First-principles data

With HISS, we obtain for a vacant O site near the amorphous HfO2/monolayer WSe2 interface (5.2 Å into the amorphous HfO2 from interface 1, at a site bonded to 4 Hf) (remark: one site in one model; a metastable level in HSE06; the same calculation in HSE06 missed its lab check) a thermodynamic charge transition level ε(+1/0) relative to the valence band maximum of monolayer WSe2 of 1.26 eV. With HSE06+D3(BJ), we obtain for an O dangling bond (backed by two Al) near the interface of amorphous Al2O3 on monolayer WSe2 (1.5 Å into the amorphous Al2O3 from interface 1) (remark: one site in one model; one charge is only metastable; includes a wider rearrangement of the stack; this method missed its lab check) a thermodynamic charge transition level ε(0/-1) relative to the valence band maximum of monolayer WSe2 of -0.33 eV.